Calculated properties

HISS run on substitutional tin (Sn_Zn) near the interface in an amorphous Al2O3-on-InGaZn4O7 stack, both layers amorphous, at a depth of 3.7 Å in amorphous InGaZn4O7 from interface 2, 5-fold coordinated by O (remark: one site in one model; shallow levels aren't counted) finished: stable charge across the gap of amorphous InGaZn4O7 = 2 e